Computed values

DFT (r2SCAN) predicts that Ru$_{3}$RhAl$_{8}$ (C2/m) has a volume of 13.8 A^3/atom.

DFT (LDA) predicts that ZrTiSn (P$\bar{6}$2m) has a N(E) within ~0.2 eV of E$_{F}$ of 0.685 states/eV per atom.

OFR2 gives neutral antisite Ir on the Al sublattice (next to 3 Al and 3 Ir) in Ca$_{2}$Ir$_{2}$Al$_{3}$ (C2/m) (28 atoms per supercell) a N(E) within ~0.4 eV of E$_{F}$ of 0.512 states/eV per atom.

HISS predicts that a (110) film of Sc2NiGa (about 9 Å thick (on the ordered crystal's own axes), with Co for the outermost Ni) has a theoretical band gap of 0.00 eV.

r²SCAN+D3(BJ) predicts that La$_{2}$ZnPtO$_{6}$ (P2$_{1}$/c) has an E$_{f}$ of -2.50 eV per atom.

hybrid DFT (HSE06) predicts that a (101)-oriented surface of Tl$_{2}$SeBr$_{6}$ (I4/m) (5.9 Å slab) has a theoretical band gap of 2.89 eV.

DFT (r2SCAN) predicts that vanadium incorporated on the Cr sublattice in barite-type BaCrO$_{4}$ (on 1 of 8 sublattice sites) has a substitution energy E$_{sub}$ of 0.18 eV.

DFT (LDA) predicts that Sn$_{6}$Te$_{4}$S$_{5}$ (P1) has a N(E) within ~0.4 eV of E$_{F}$ of 0.423 states/eV per atom.